monoclinic Sn₂GeSi₅ in #8; PET-MAD-S 1.6 (machine-learned potential); shear modulus (Hill average): 39.67 GPa; Young's modulus (Hill average): 100.1 GPa
monoclinic In₃Ga₂AlSb₆ in #8; PET-MAD-S 1.6 (machine-learned potential); shear modulus (Hill average): 23.93 GPa; Young's modulus (Hill average): 61.02 GPa; Poisson's ratio (Hill average): 0.275; Vickers hardness (empirical estimate): 3.614 GPa; longitudinal speed of sound in a polycrystal: 3.788 km/s; transverse speed of sound in a polycrystal: 2.111 km/s